Calculated properties

the aqueous equilibrium [Pb(HO2)(H2O2)(OH)] + HO2⁻ ⇌ [Pb(HO2)3]⁻ + H2O (ligand, in any protonation state: peroxide) was studied in ωB97M-V/SMD//B3LYP-D4 with no outer waters (remark: this method missed its lab check; the method's mean absolute error on like measurements is 8.1 log units), where its log10 of the complex formation constant at 25 °C equals 10.0 and its ΔG° of reaction at 25 °C equals -57.0 kJ mol⁻¹.
Within RPBE ΔSCF on r²SCAN+rVV10 geometries, an N atom (in C9H17N2Zr; bonded to 2 C and Zr) of reacted ZrCp(NMe2)3 (split into C9H17N2Zr (on Mo and O) and C2H6N (on Mo)) on O(2×1)/Mo(110) with threefold-hollow adsorption at θ_O = 0.5 (surface coverage 0.89 nm⁻²) (remark: its lab check passed, but had no case like this; other products may be lower) is found to have a binding energy of the N 1s photoemission line (zero at the Fermi level, calibrated using one measured line) of 397.94 eV.
Within HSE06 ΔSCF on r²SCAN+rVV10 geometries, a C atom (in C6H19HfInN3O2; bonded to 3 H and N; 1.3 Å above the adsorbate-free surface's top heavy atom) of the adsorbed product of the step In-O-H* + Hf(NMe2)4 → In-O-Hf(NMe2)3* + HNMe2 (earlier: InMe3 binds at O-H and loses Me as CH4, then H2O replaces the grafted group's Me with OH, releasing CH4 (twice)) on (101) face of alpha-cristobalite SiO2 carrying 4.9 hydroxyls per square nanometre as single silanols (surface coverage 0.61 nm⁻²) (remark: its lab check passed, but had no case like this; the product may have lower forms) is found to have a binding energy Eb of the carbon 1s level with respect to the vacuum level of the surface without adsorbates (calibrated to one measured line) of 290.92 eV.
Within HSE06+rVV10 on r²SCAN+rVV10 geometries, one Mg atom on a substrate-free 1T-TiS2 single layer with an isolated S vacancy in the upper atomic plane of S (remark: the same calculation in r2SCAN+rVV10 missed its lab check; a site away from the opening is lower) is found to have an E_ads at the most favorable site, referenced to the isolated atom, positive for binding of 2.39 eV and a relative energy of the deepest site (zero: adatom on pristine sheet) of -0.05 eV.
An O atom (bonded to 1 In, 1 Ga and 1 Zn; 3.92 Å from the defect) at interstitial H (charge -1; as H on metal; nearest metals Ga at 1.6 Å, Zn at 2.9 Å, Ga at 3.2 Å, In at 3.2 Å and Ga at 3.3 Å) in amorphous InGaZnO4 was studied in r2SCAN (remark: not checked against measurements; a learned potential made the glass; usually not the lowest form at this charge; without the cell's charged background, about 0.2 eV higher per unit of positive charge; with the core hole its sign may differ), where its initial-state O 1s core-level binding energy shift relative to the O average in the defect-free film equals -0.48 eV and its initial-state O 1s core-level shift (CLS) from the same atom's binding energy in the pristine structure equals 0.01 eV.
HfO2 in the tetragonal P42/nmc phase with 6.25% lanthanum and 6.25% niobium substitution on the cation sublattice (epitaxially strained to the (001) plane of the polar phase at -2% biaxial strain, in its own lowest-energy orientation, single Hf28La2Nb2O64 SQS) was studied in r2SCAN (remark: not checked against measurements; the tetragonal cell is distorted, and is tetragonal only on average), where its ε∞ (mean) equals 4.72.
Within r2SCAN, a carbon–carbon defect pair (C(B)–C(B)) in zinc-blende boron nitride (charge +1, Cs symmetry, atom: the defect's C with the longer distance to its nearest N, with 3 N as neighbours) is found to have a largest wavenumber from the one-atom partial Hessian (rest of the lattice frozen) of 1013 cm-1, a ν̃_E (intermediate-stiffness axis, all other atoms fixed) of 1005 cm-1 and a lowest principal Einstein frequency of the atom with the rest of the lattice held fixed of 646 cm-1.
interstitial H near the interface of SiO2 on the polar faces of GaN (3.4 Å into the amorphous SiO2 from interface 2, the N face, (000-1), of GaN against SiO2, bonded to 1 O at charge +1, bonded to 1 Ga at charge -1) was studied in r2SCAN (remark: one site in one model; shallow levels aren't counted), where its stable charge from the valence band maximum to the conduction band minimum of GaN equals 1 e.
Within transition-state theory on r²SCAN+rVV10, H2 adsorbed on amorphous MoO3 with 4.1 OH per nm² (a model of molybdenum's native oxide), carrying the product of O-H* + MoO2Cl2 → O-MoO2Cl* + HCl (simulation cell cross-section 1.46 nm²) (remark: not checked against measurements; one patch of a glass that a learned potential made; the precursor's own reaction is doubtful) is found to have a log10 of the attempt frequency for molecular desorption in s⁻¹ at 250 °C of 11.6, a log10 of the molecular desorption rate constant in s⁻¹ at 150 °C of 12.2, a log10 of the molecular desorption rate constant in s⁻¹ at 250 °C of 12.1, a log10 of the molecular desorption rate constant in s⁻¹ at 350 °C of 12.0 and a log10 of the molecular desorption rate constant in s⁻¹ at 450 °C of 11.9.
Within HSE06 on r²SCAN geometries, a Ga atom (bonded to 4 O; to 5 O without the defect; 2.12 Å from the defect) at an O vacancy (charge 0; the missing O was bonded to 1 In and 2 Ga; nearest metals Ga at 1.2 Å, In at 1.9 Å, Ga at 2.1 Å, Ga at 3.3 Å and Zn at 3.4 Å) in amorphous In-Ga-Zn oxide (In:Ga:Zn = 2:1:2) (remark: such values missed their lab check; a learned potential made the glass; it may ionize in a larger cell; the sign means little, as η is near 1) is found to have a NQCC C_Q for Ga-71 of 13.3 MHz.
the first intermediate in the aqueous cleavage of the Si-Ge bond of Si(GeH3)(OH)2-GeH3 (a cluster model of SiGe) by NH2O⁻ (3 further explicit waters, etchant at 1 mol/L, associative path; at this point: adduct) was studied in B3LYP-D4/C-PCM, where its Si-Ge bond distance (bond to the leaving group) equals 2.593 angstrom.
Within r2SCAN, HfO2:Ca (Pca2₁, 3.12% cation-site substitution, 1.56% of O sites vacant for charge balance) ((111) film, equibiaxial strain +1%, one SQS realization, cell contents Hf31CaO63) (remark: not checked against measurements) is found to have an εr^S (static, mean) of 22.6, a film k value (static, out-of-plane, fixed strain) of 22.0, an ε∞ (mean) of 4.64, a static dielectric constant for E ∥ a (long axis), clamped cell of 19.8, a static dielectric tensor component ε22 at constant strain of 24.2 and a static dielectric constant parallel to the polarization axis c at constant strain of 23.7.
Within binary-encounter-Bethe (BEB) theory on Hartree-Fock orbitals with an ωB97M-V threshold, gaseous SiMe(NHMe) (name: methyl(methylamido)silicon) (remark: not checked against measurements) is found to have a maximum total electron-impact ionization cross section of 11.7 Å² and an electron energy E_max at peak ionization cross section of 68 eV.
Within scalar-relativistic PBE0, a free pair of neutral fluorine and sodium atoms (lowest state found, E(AB) − E(A) − E(B)) (remark: not checked against measurements) is found to have a V(r = 0.1 Å) of 7566.5 eV, a V(r = 0.125 Å) of 5307.7 eV, a V(r = 0.15 Å) of 3915.6 eV, a V(r = 0.2 Å) of 2366.4 eV, a V(r = 0.25 Å) of 1547.9 eV and a V(r = 0.3 Å) of 1045.6 eV.
F-for-O substitution at the (010)-plane 180° ferroelectric domain wall in o-phase (Pca2_1) Hf0.5Zr0.5O2 (Pbca-like DW, reversed tetragonal mode, in-register polar layers, c-layered cations, q = +1, O site (CN = 3) at nonpolar parent position (0.25, 0.75, 0.25), ADW = 53 Å² per defect, DW motion via the through-cation-plane O path) was studied in r²SCAN+rVV10 (remark: not checked against measurements; uncorrected for its images' field, which can attract the wall), where its Eb (wall step through the defect, easier direction) equals 0.774 eV, its barrier to the wall stepping through the defect in the less favorable direction equals 0.845 eV, its Ea for domain-wall motion past the defect (overall, easy direction) equals 0.848 eV and its highest overall energy barrier for domain-wall motion past the defect in the harder direction equals 0.852 eV.
the formation of Si(OH)(NH2)3 and H2 from SiH(NH2)3 and H2O in aqueous solution (un-ionized molecules at 1 M in pure water, without explicit solvation) was studied in r²SCAN-D4/SMD//B3LYP-D4 (remark: checked against only a few measurements), where its free energy of reaction ΔGr (T = 25 °C) equals -94.3 kJ mol⁻¹.
Within r2SCAN, a substitutional calcium impurity at the gallium site in zinc-blende gallium arsenide (space group No. 216) is found to have a nearest-neighbour Ca–As distance, charge state +1 of 2.76 angstrom, a displacement of Ca from the lattice site in charge state +1 of 1.14 angstrom, a nearest-neighbour Ca–As distance, charge state 0 of 2.70 angstrom, a displacement of Ca from the lattice site in charge state 0 of 0.80 angstrom, a nearest-neighbour Ca–As distance, charge state -1 of 2.66 angstrom and a displacement of Ca from the lattice site in charge state -1 of 0.34 angstrom.
Within transition-state theory on r²SCAN+rVV10, the reaction [C2H5O]* + Ru(EtCp)2 → EtCp* + [C2H5O]Ru(EtCp) (Ru(EtCp)2 = bis(ethylcyclopentadienyl)ruthenium) at a full inhibitor layer of ethanol (bound by EtOH + OH* → C2H5O* + H2O; 5.6 per nm²) on Cu2O(100) with 5.6 bridging OH/nm² (model of native copper oxide) (A = 1.43 nm², P = 10 Pa) (remark: not checked against measurements; from a constrained structure, not a true saddle; the final products' energy is unknown; with estimated vibrations) is found to have a log10(r_net / s⁻¹) per site at 150 °C, competing reactions neglected of -60.4, a log10(r_net / s⁻¹) per site at 250 °C, competing reactions neglected of -49.0 and a log10(r_net / s⁻¹) per site at 350 °C, competing reactions neglected of -41.1.
A Ga atom (bonded to 5 O; to 6 O without the defect; 3.44 Å from the defect) at interstitial H (charge -1; as H on metal; nearest metals Ga at 1.6 Å, Ga at 2.0 Å, Ga at 2.4 Å, In at 3.1 Å and Ga at 3.2 Å) in amorphous In-Ga mixed oxide with a molar In-to-Ga ratio of 1:5 was studied in HSE06 on r²SCAN geometries (remark: such values missed their lab check; a learned potential made the glass; usually not the lowest form at this charge), where its NQCC C_Q for Ga-71 equals 26.0 MHz.
Intact adsorbed benzotriazole on Ru(0001), with a quarter layer of O in hcp hollows (2×2) (coverage 0.99 per nm²) was studied in r²SCAN on r²SCAN+rVV10 geometries, where its post-adsorption work function φ equals 3.74 eV.
the gas-phase reaction MoO2Br2 + Si(OH)(CH3)(OSiH3)2 → MoO2(OSi(CH3)(OSiH3)2)Br + HBr (second reactant: a molecular model of a silanol beside a methyl; surface modeled: a low-k organosilicate) was studied in transition-state theory with Eckart tunneling on PW6B95-D3(BJ)//ωB97X-D3(BJ) (remark: not checked against measurements), where its base-10 logarithm of the limiting high-pressure rate constant k∞ in cm³ molecule⁻¹ s⁻¹ at 100 °C equals -20.5, its base-10 logarithm of the limiting high-pressure rate constant k∞ in cm³ molecule⁻¹ s⁻¹ at 200 °C equals -19.8, its base-10 logarithm of the limiting high-pressure rate constant k∞ in cm³ molecule⁻¹ s⁻¹ at 300 °C equals -19.3 and its base-10 logarithm of the limiting high-pressure rate constant k∞ in cm³ molecule⁻¹ s⁻¹ at 400 °C equals -19.0.
Within r2SCAN, rhombohedral InGaZnO4 (R3m) with H substituting for 2.78% of the O (1.4×10²¹ dopants per cm³) (crystal with Ga and Zn in separate layers, periodic array of neutral dopants, site beside 1 Ga and 3 Zn, at the undoped r2SCAN lattice, site symmetry m, no spin-orbit coupling) (remark: the same calculation in HSE06 missed its lab check) is found to have an EF − EV of 3.167 eV, a shift of the absorption edge to higher energy of 1.431 eV, an optical m* for n-type carriers of 0.519 mₑ and a plasma energy Ep without background dielectric screening of 1.90 eV.
A Ga atom (bonded to 4 O; 3.90 Å from the defect) at interstitial H (charge -1; as a hydroxyl; nearest metals Zn at 2.4 Å, Zn at 2.5 Å, In at 2.7 Å, Zn at 2.8 Å and Zn at 3.3 Å) in amorphous In-Ga-Zn-O (In:Ga:Zn = 1:1:2) was studied in LAK on r²SCAN geometries (remark: such values missed their lab check; a learned potential made the glass; metals trap two of the electrons, and in HSE06 such forms are almost never as stable as charge +1; includes a lasting rearrangement of the glass), where its NQCC C_Q for Ga-71 equals -14.4 MHz.
An ordered monolayer of the thiol C8H18S (R-SH → RS* + H*, R = octyl, H* on a surface anion) on clean monoclinic HfO2(-111) (coverage 2.29 molecules nm⁻², 1 per surface cell) was studied in r²SCAN+rVV10 on rev-vdW-DF2 geometries (remark: this kind of calculation missed its lab check; such changes were mostly too negative), where its ΔΦ (vacuum level shift, no band bending) equals -0.86 eV.
a free-standing θ-Al2O3(001) slab (C2/m) with 6 cation layers (indexed with a = 11.8 Å, b = 2.9 Å, c = 5.6 Å, (2×1) slab, each surface with 3 adsorbed H2O per 34 Å²) was studied in PBEsol on r²SCAN+rVV10 geometries (remark: not checked against measurements; some molecules are loosely bound and turn easily; sensitive to the arrangement of H), where its size of the vacuum-level shift from one face to the other equals 0.47 eV.
An ordered monolayer of the thiol C12H26S (R-SH → RS* + ½ H2, R = dodecyl) on clean (100) facet of TiN (coverage 4.48 molecules nm⁻², 2 per surface cell) was studied in optB88-vdW on rev-vdW-DF2 geometries (remark: not checked against measurements; noisy by about 0.05 eV), where its substrate work function before coating equals 3.18 eV.
Within TASK, O vacancy with added H near the amorphous Al2O3/amorphous InGaZnO4 interface (depth in a-Al2O3 = 5.1 Å, relative to interface 1) (remark: one site in one model; shallow levels aren't counted; the passivant doesn't stay bonded at the defect) is found to have a preferred charge state for a Fermi level at the valence band top of amorphous InGaZnO4 of 3 e and a stable charge state with the Fermi level at the conduction band minimum of a-InGaZnO4 of 1 e.
Within rev-vdW-DF2//r²SCAN+rVV10, the reaction BH3(g) → BH2* + H* (dissociative adsorption) at the two atoms of one dimer (bare Si and bare Si) on clean Si(001)-2×1, with one Sb atom just under the site (2.36 nm² cell) (remark: r2SCAN+rVV10 missed its lab check on barriers; a barrierless path may exist) is found to have an activation energy from the adsorbed state of 0.08 eV, a ΔETS with reactants at infinite separation as reference of -1.66 eV and an energy barrier of the reverse step of 0.03 eV.
An O atom (bonded to 2 Ga and 1 Zn; 2.75 Å from the defect) at an O vacancy holding one H (charge +1; as H on metal; the missing O was bonded to 3 Ga; nearest metals Ga at 1.9 Å, Ga at 2.4 Å, Ga at 2.6 Å, Ga at 3.0 Å and Zn at 3.3 Å) in amorphous Ga-Zn oxide (Ga:Zn = 2:1) was studied in LAK on r²SCAN geometries (remark: such values missed their lab check; a learned potential made the glass; includes a lasting rearrangement of the glass), where its ¹⁷O quadrupole coupling C_Q (eQV_zz/h) equals 4.17 MHz.
The ligand transfer F* + Si(CH3)4 → CH3* + SiF(CH3)3, which hands CH3 to a top Ga atom (originally bonded to 3 F and 2 O) on fluorinated β-Ga2O3(010), with 11.6 F per nm² (1.37 nm² cell) was studied in RPBE//r²SCAN+rVV10 (remark: not checked against measurements; the product has a lower form; the surface is metastable, as it has a lower form), where its reaction energy from the separated reactants to the separated products equals 0.00 eV and its product desorption energy equals 0.44 eV.
an isolated pair of neutral Mg and Cd atoms (lowest electronic state found, relative to the separate atoms) was studied in scalar-relativistic CCSD(T) (remark: not checked against measurements), where its V(r = 0.2 Å) equals 10397.2 eV, its V(r = 0.25 Å) equals 6386.8 eV, its V(r = 0.3 Å) equals 4211.2 eV, its V(r = 0.35 Å) equals 2940.5 eV, its V(r = 0.4 Å) equals 2102.9 eV and its V(r = 0.45 Å) equals 1514.5 eV.
(cyclopentadienyl)tris(dimethylamido)hafnium adsorbed on a full inhibitor layer of methanesulfonic acid (bound by MeSO3H + NH2* → CH3SO3* + NH3; 3.4 per nm²), less one molecule per cell, on amorphous Si3N4 with 4.3 NH2 and 4.3 NH per nm² (1.16 nm² cell) was studied in transition-state theory on r²SCAN+rVV10 (remark: not checked against measurements; one patch of a glass that a learned potential made; the slab has a lower form; with estimated vibrations), where its Arrhenius activation energy for molecular desorption (250 °C) equals 0.85 eV, its log10 of the attempt frequency for molecular desorption in s⁻¹ at 250 °C equals 19.1, its log10 of the molecular desorption rate constant in s⁻¹ at 150 °C equals 8.9, its log10 of the molecular desorption rate constant in s⁻¹ at 250 °C equals 10.9 and its log10 of the molecular desorption rate constant in s⁻¹ at 350 °C equals 12.2.